Computed values

When trigonal Sr2PdZn6 (P-3m1) is calculated with DFT-r2SCAN, the reflectivity at 450 nm is 67 %, the reflectivity at 550 nm is 76 %, the reflectivity at 633 nm is 75 % and the reflectivity at 650 nm is 75 %.
We ran DFT-r2SCAN on hexagonal Tb5Tl3 (P63/mcm) and found that its reflectivity at 450 nm is 45 %, its reflectivity at 550 nm is 54 %, its reflectivity at 633 nm is 53 % and its reflectivity at 650 nm is 52 %.
We ran DFT-r2SCAN on rhombohedral Y2Ni6B (R-3m) and found that its reflectivity at 450 nm is 51 %, its reflectivity at 550 nm is 57 %, its reflectivity at 633 nm is 58 % and its reflectivity at 650 nm is 57 %.
When orthorhombic TiMoRe (Cmcm) is calculated with DFT-r2SCAN, the reflectivity at 450 nm is 55 %, the reflectivity at 550 nm is 56 %, the reflectivity at 633 nm is 59 % and the reflectivity at 650 nm is 59 %.
We ran DFT-r2SCAN on orthorhombic BaNiGe3 (Cmcm) and found that its reflectivity at 450 nm is 50 %, its reflectivity at 550 nm is 53 %, its reflectivity at 633 nm is 55 % and its reflectivity at 650 nm is 56 %.
When Hf4InSn (Cmmm) is calculated with DFT-r2SCAN, the reflectivity at 450 nm is 49 %, the reflectivity at 550 nm is 55 %, the reflectivity at 633 nm is 59 % and the reflectivity at 650 nm is 59 %.
We ran DFT-r2SCAN on cubic ScNbFe4 (F-43m) and found that its reflectivity at 450 nm is 55 %, its reflectivity at 550 nm is 59 %, its reflectivity at 633 nm is 62 % and its reflectivity at 650 nm is 62 %.
We ran DFT-r2SCAN on hexagonal Mn4ZnSiC2 (P-6m2) and found that its reflectivity at 450 nm is 49 %, its reflectivity at 550 nm is 56 %, its reflectivity at 633 nm is 54 % and its reflectivity at 650 nm is 54 %.